Calculated properties

compound	space group	system	method	result
MnIn12	Im-3	under 2 GPa	GGA-PBEsol	net magnetization 0.2 μB/atom
tetragonal strontium hafnium oxide	-	uniaxially strained by -1.5% along [110]	LDA	me* 0.62 m₀
CdTiVO4	Cm	-	r²SCAN	DOS near EF (about ±0.2 eV) 0.256 states/eV per atom; spin polarisation near the Fermi level 83.43 %; maximum local spin moment 2.283 μB
HgCd4S3Se2	Imm2	-	r²SCAN	harmonic average of the effective mass of holes over crystal directions 0.255 m₀
In4GaAlP6	Cm	-	PET-MAD-S 1.6 (machine-learned potential)	lowest Γ-point phonon frequency excluding acoustic modes (imaginary reported as negative) 55.55 cm^-1
MoNi2Cu	I4/mmm	same cell size and shape as MoPd2Cu	r²SCAN	net magnetization 0.3 μB/atom
CdIn2HfO6	P-6m2	-	mBEEF	formation energy from the elements -2.0 eV atom⁻¹
Sn5Se3Te2	C2/m	under 1.5 GPa	PET-OMAD-S (machine-learned potential)	cell volume per atom 27 Å^3/atom